DFT results

Formula	Symmetry	Functional	Result
orthorhombic As2CaPd5	Immm, #71	DFT (r2SCAN)	quadrupole coupling size (As) 66.4 MHz; highest NQR line (As) 35.2 MHz
orthorhombic Au6Pd5	Cmmm, #65	DFT (r2SCAN)	electrons per atom (filled shells, Pd 4d) 9.4; band centre from the Fermi level (filled shells, Pd 4d) -2.04 eV; electrons per atom (filled shells, Au 5d) 9.7; band centre from the Fermi level (filled shells, Au 5d) -3.58 eV
Fr2CrH4F10	P21/c	r2SCAN+U	energy above hull 0.0 meV/atom; density 4.41 g/cm³; formation energy with spin-orbit coupling -2.367 eV/atom
monoclinic UO2(O2)·4H2O	C2/c, #15	r2SCAN+rVV10	electron density of states mass 22 m_e; effective density of conduction states at 300 K 2.7e+21 per cm³; distance to the next conduction band 0.00 eV; hole mass 24 m_e; hole density of states mass 21 m_e; effective density of valence states at 300 K 2.5e+21 per cm³
tetragonal Fe2NiRh9	P4/mmm, #123	DFT (r2SCAN)	resistivity times mean free path along worst axis 17.1 ×10⁻¹⁶ Ω m²
Rh2CoSn	I4/mmm	DFT (r2SCAN)	permittivity at 633 nm (ε1) 3.3; permittivity at 633 nm (ε2) 19
tetragonal Te2Ti3	I4/mmm, #139	r2SCAN+rVV10	resistivity times mean free path along worst axis 107 ×10⁻¹⁶ Ω m²
NaCaBeF5	C2/c	DFT (r2SCAN)	electron density of states mass 0.62 m_e; effective density of conduction states at 300 K 1.2e+19 per cm³; distance to the next conduction band 2.14 eV; hole mass 14 m_e; hole density of states mass 12 m_e; effective density of valence states at 300 K 1e+21 per cm³
monoclinic Hf3P8Zr4	C2/m, #12	DFT (r2SCAN)	nearest neighbours (Hf–P) 2.60 Å; nearest neighbours (Zr–P) 2.62 Å
tetragonal CuSbSr	I41md, #109	r2SCAN+rVV10	states at Fermi level with spin-orbit coupling 0.18 per eV per atom
monoclinic Ru2Tm5	C2/c, #15	DFT (r2SCAN)	electrons per atom (filled shells, Tm 5d) 1.9; band centre from the Fermi level (filled shells, Tm 5d) -1.91 eV; electrons per atom (filled shells, Ru 4d) 7.6; band centre from the Fermi level (filled shells, Ru 4d) -2.12 eV
Ra3ZnGe2O8	P-3m1	DFT (r2SCAN)	mean electron effective mass 0.33 electron masses
orthorhombic GaSi3V12	Pmmm, #47	DFT (r2SCAN)	formation energy -0.4 eV per atom
hexagonal NbNi2Sn	P63/mmc, #194	DFT (r2SCAN)	interband ε2 (3 eV) 22; interband ε2 (5 eV) 8.3
LaP5	P21/m	DFT (r2SCAN)	mean electron effective mass 0.76 electron masses
TlMnGaF6	P312	r2SCAN+U	net magnetic moment 0.6 μB per atom